Computed values

HSE06 predicts that MgCd3O4 (space group Cmmm) has a calculated VBM–CBM gap of 1.34 eV.

BEEF-vdW gives Sc2SnN3 (space group Immm) a calculated VBM–CBM gap of 0.00 eV.

HSE06 gives Ca3LaAl8 (space group P3m1) a calculated VBM–CBM gap of 0.00 eV.

LDA gives TiPdCu (space group I4mm) (using the HfPdCu cell parameters) a calculated VBM–CBM gap of 0.00 eV.

HSE06 gives Al3BP2As2 (space group Pmm2) a calculated VBM–CBM gap of 1.47 eV.

optB88-vdW predicts that LiThNS (space group R-3m) has a calculated VBM–CBM gap of 1.81 eV.

HISS predicts that Y4Rh3Pd (space group P4/mmm) has a calculated VBM–CBM gap of 0.00 eV.

SCAN predicts that CoPtGe (space group F-43m) has a calculated VBM–CBM gap of 0.00 eV.

HSE06 predicts that Al4NP3 (space group P-4m2) has a calculated VBM–CBM gap of 1.84 eV.

r²SCAN gives Cd2GeTe4 (space group I-4) a calculated VBM–CBM gap of 0.92 eV.

HSE12s predicts that Sn3Si6C (space group Imm2) (+3% (001) biaxial strain) has a calculated VBM–CBM gap of 0.00 eV.

SCAN gives Ta5Cr (space group P-3m1) a calculated VBM–CBM gap of 0.00 eV.

HSE06 predicts that hexagonal Mg3BN3 (+1.5% [1-100] uniaxial strain) has a calculated VBM–CBM gap of 2.40 eV.

HSE06 predicts that Cs3KAu2P2 (space group Pm) has a calculated VBM–CBM gap of 1.40 eV.

HSE03 predicts that ZrTi2SSe5 (space group Cm) has a calculated VBM–CBM gap of 0.26 eV.

In experiments on AgAlS2 (chalcopyrite, I-42d), the band gap is 3.13 eV. HSE06 gives AgAlS2 (space group P-4m2) a calculated VBM–CBM gap of 2.72 eV.